1. 1T-ZrS2 (monolayer, free-standing), defect: Au adatom: rev-vdW-DF2 (remark: depends on the cell's size; not checked against measurements) binding energy of the free neutral atom to the sheet (positive if bound) 1.62 eV
2. reaction Nb(N(CH3)2)5(g) + 2 SiH4(g) → NbSi2(s) + 5 HCN(g) + 13/2 H2(g) + 5 CH4(g): ωB97M-V with measured sublimation enthalpies and rev-vdW-DF2's formation energy of the solid (remark: this method missed its lab check) ΔH_rxn(298 K) 2.32 eV